* Cu2Ga5Ti5 (space group C2/m): DFT-r2SCAN E_f -0.41 eV/atom
* ordered RuGa0.2Al0.8 (space group P4/mmm): DFT-r2SCAN mean Bader effective charge Q_B of Ru -1.76 e, mean Bader effective charge Q_B of Ga 0.52 e, mean Bader effective charge Q_B of Al 2.07 e
* F4FeSn (space group C2/c): r2SCAN+U m_e* along c 0.38 m_e, effective electron mass in the b direction 1.5 m_e, effective mass of electrons normal to the (100) plane 14 m_e
* As7Cu9Mn3Pr2 (space group P-6): DFT-r2SCAN Mn-site V_zz -1.24 ×10²¹ V/m², asymmetry parameter η of the Mn EFG tensor 0.01, magnitude of the Mn quadrupole coupling constant 9.86 MHz, highest nuclear quadrupole resonance frequency of manganese 2.96 MHz
* La2NiIrO6 (space group P21/c): r2SCAN+U magnitude of the Ni quadrupole coupling constant 7.95 MHz, highest nuclear quadrupole resonance frequency of nickel 4.22 MHz
* Sc2CoRh (space group P4/mmm): DFT-r2SCAN ħω_p 4.17 eV, root mean square (RMS) electron velocity on the Fermi surface 5.86 ×10⁵ m/s, ρ·λ 17.7 ×10⁻¹⁶ Ω m², minimum plasma energy ħω_p 3.90 eV, largest principal value of ω_p 4.66 eV, product of bulk resistivity and mean free path (ρ_0λ) along the optimal axis 14.9 ×10⁻¹⁶ Ω m²
* Ga10La2Pt (space group I4/mmm): DFT-r2SCAN volume-normalized absorption cross section of a small nanosphere in water (400–700 nm) 11 μm²/μm³, volume-normalized absorption cross section of a small nanosphere in water (700–1350 nm) 3.8 μm²/μm³
* ClSbTe (space group P3m1): r2SCAN shifted to the HSE06 gap with spin–orbit coupling calculated offset of the absorption onset above the band gap 0.21 eV, E_onset (direct absorption, α = 10/μm) 2.10 eV, α at 589 nm (direct transitions only) 10 per μm, photovoltaic efficiency limit of a 0.5 μm film from direct optical transitions 27.1 %
* B2Br15Tb10 (space group P-1): r2SCAN+rVV10 N(E_F) 0.30 per eV per atom
* CuKSe3Zr (space group Cmcm): DFT-r2SCAN conduction-band effective mass along a 0.25 m_e, effective electron mass in the b direction 6.0 m_e, m_e* along c 7.0 m_e
* Ba2ScAlSe5 (space group Cmc21): r2SCAN+rVV10 Sc-site V_zz 1.23 ×10²¹ V/m², asymmetry parameter η of the Sc EFG tensor 0.68, magnitude of the Sc quadrupole coupling constant 6.56 MHz, highest nuclear quadrupole resonance frequency of scandium 1.34 MHz, Al-site V_zz -1.38 ×10²¹ V/m², asymmetry parameter η of the Al EFG tensor 0.63
* Ag2Si2Yb (space group I4/mmm): DFT-r2SCAN interband contribution to ε_2 at 0.5 eV 78, interband contribution to ε_2 at 0.75 eV 46, interband contribution to ε_2 at 1 eV 17, interband contribution to ε_2 at 1.25 eV 16, interband contribution to ε_2 at 1.5 eV 11, interband contribution to ε_2 at 2 eV 13
* Dy5Mn2O12 (space group C2/m): r2SCAN+U closest Mn–O contact distance 1.87 Å, closest Dy–O contact distance 2.27 Å
* GaLiP2Sr (space group C2/m): r2SCAN shifted to the HSE06 gap long-wavelength refractive index 2.91, clamped-ion dielectric permittivity ε(∞) 8.45, index of refraction n for 589 nm light 3.28, optical anisotropy Δn in the long-wavelength limit 0.149, optical anisotropy Δn (589 nm) 0.358, E_onset (direct absorption, α = 1/μm) 1.61 eV
* Ti2Mo6Al (space group C2/m): DFT-r2SCAN mean Bader effective charge Q_B of Ti 1.17 e, mean Bader effective charge Q_B of Mo -0.49 e, mean Bader effective charge Q_B of Al 0.60 e
* As2NiV (space group Pnma): DFT-r2SCAN interband contribution to ε_2 at 3 eV 19, interband contribution to ε_2 at 5 eV 13
* K5FeO4 (space group Pbca): r2SCAN+U shifted to the HSE06 gap long-wavelength refractive index 1.70, clamped-ion dielectric permittivity ε(∞) 2.90, index of refraction n for 589 nm light 1.75, optical anisotropy Δn in the long-wavelength limit 0.014, optical anisotropy Δn (589 nm) 0.016, Abbe's number 20
* La7Ir4Pd (space group Cm): DFT-r2SCAN incompressibility 59 GPa
* Ag5Li5Sr2 (space group Pmmm): DFT-r2SCAN reflectance at 450 nm 75 %, reflectance at 550 nm 80 %, reflectance at 633 nm 81 %, reflectance at 650 nm 82 %
* Ba5BiGa2 (space group I4/mcm): DFT-r2SCAN μ_0M 0.079 T, spin polarization P at the Fermi energy 26 %
* As2Au2KRb3 (space group Pm): r2SCAN+rVV10 elastic stiffness C46 5.6 GPa
* Au3SnY4 (space group Pmm2): DFT-r2SCAN ħω_p 3.00 eV, root mean square (RMS) electron velocity on the Fermi surface 3.72 ×10⁵ m/s, ρ·λ 22.5 ×10⁻¹⁶ Ω m², minimum plasma energy ħω_p 1.26 eV, largest principal value of ω_p 4.43 eV, product of bulk resistivity and mean free path (ρ_0λ) along the optimal axis 11.1 ×10⁻¹⁶ Ω m²
* AuPdSi (space group F-43m): DFT-r2SCAN color coordinate L* 90, redness (a*) 2, colour coordinate b* 26, chroma C* 26
* CGe2Mo2Sr (space group P4/mmm): DFT-r2SCAN N(E_F) 0.43 per eV per atom